r2SCAN run on cubic AlCo2Ru in Fm-3m finished: θD from the mean sound velocity = 505.3 K